rock-salt CaSe (Fm-3m)
functional: r2SCAN
elastic shear modulus: 36 GPa
modulus of elasticity: 88 GPa

Cs2Ba2Mg3(CO3)6 (R-3, no. 148)
functional: a learned potential, harmonic, on a structure that the potential relaxed and DFT didn't
MLIP-predicted lowest ω_opt(Γ) (< 0 if imaginary): 29 cm^-1
maximum phonon frequency at Γ from a machine-learned interatomic potential (no NAC): 1486 cm^-1
lowest phonon frequency at cell-doubling wavevectors from a machine-learning potential (negative if imaginary): 17 cm^-1
frequency of the most unstable phonon mode with a machine-learned interatomic potential (negative, or 0 if all modes are stable): 0 cm^-1
maximum phonon frequency (machine-learning potential): 1586 cm^-1
MLIP-predicted mean phonon wavenumber: 532 cm^-1